The reaction [C5H7O2]* + Hf(OtBu)4 → OtBu* + [C5H7O2]Hf(OtBu)3* (Hf(OtBu)4 = tetrakis(tert-butoxo)hafnium) at a full inhibitor layer of acetylacetone (enol) (bound by Hacac + OH* → C5H7O2* + H2O; 3.3 per nm²) on a-HfO$_{2}$ slab with 6.7 surface OH per nm² (1.19 nm² surface unit cell) was studied in optB88-vdW//r2SCAN+rVV10 (remark: not checked against measurements; a product has no bond to the surface, and might desorb; one patch of a glass that a learned potential made), where its reaction energy from the separated reactants to the adsorbed products equals -1.20 eV.
the surface reaction NH$_{3}$_ads → NH$_{2}$_ads + H_ads on Rh(111) with 2.0 × 10¹⁴ cm⁻² of preadsorbed CH$_{2}$CHCH$_{2}$ (1.01 nm² surface supercell) was studied in RPBE//rev-vdW-DF2 (remark: not checked against measurements), where its ΔE$_{rxn}$ (species adsorbed separately) equals 0.20 eV.
The reaction H* + H* → H2(g) (recombinative desorption) at the two atoms of one dimer (Si-H and Si-H) on H-covered Ge(001)-2×1, with its top layer of Si (surface cell area 2.56 nm²) was studied in HSE06-D3(BJ)//r2SCAN+rVV10 with a ωB97M-V cluster correction (remark: not checked against measurements), where its reaction energy to the separated products equals 2.27 eV, its ΔE$_{rxn}$ (adsorbed products, before desorption) equals 2.21 eV and its desorption energy of the gaseous product equals 0.07 eV.
surface decomposition of SiClOH* to SiOH* + Cl* on the Si termination of Mo$_{5}$Si$_{3}$(110) was studied in RPBE//rev-vdW-DF2 (remark: not checked against measurements), where its ΔE$_{rxn}$ (species adsorbed separately) equals -0.18 eV.